Simulation summary

formula & functional & remark & closest Co separation at the diffusion saddle point (lowest-barrier hop) [Å] & height above the topmost atom of the clean surface at the saddle point of the lowest-barrier hop [Å] & Bader charge at the transition state for the most favourable hop [e] & magnitude of the adatom's Hirshfeld spin moment at the transition state of the lowest-barrier hop [Bohr magnetons] \\
\hline
isolated Co adatom on Co(0001) with 0.25 ML of Ge substituted into the surface layer & RPBE & the added element's arrangement is assumed & 2.16 & 1.43 & 0.06 & 1.93 \\